Simulation summary

According to r2SCAN, tetragonal HgTl$_{2}$SiSe$_{4}$ in I-42m, tetragonal (+1.5% equibiaxial strain in (100)) has a softest optical mode frequency at q = 0 (negative if unstable) of 19.01 1/cm.